reaction MoCp(CO)2(NO)(g) + 4 H2O(g) → Mo(s) + 7 CO(g) + 13/2 H2(g) + 1/2 N2(g) | CCSD(T) with measured sublimation enthalpies | reaction enthalpy at 298 K: 4.13 eV
hydroxyl-terminated bixbyite In₂O₃(111) (3.4 bridging OH nm⁻²) with an additional 0.6 HF nm⁻² adsorbed, 1.78 nm² cell | r2SCAN+rVV10 | mean Bader charge of added F bonded to 1 In: -0.79 e | ⟨d(F–In)⟩ for added F bonded to 1 In: 2.065 Å